Simulation summary

formula & symmetry & system & method & remark & average electron speed at the Fermi level [10⁵ m/s] \\
\hline
Au$_{2}$Nb & P6/mmm, #191 & +2% biaxial strain in the (0001) plane & PBEsol & doubtful & 5.513 \\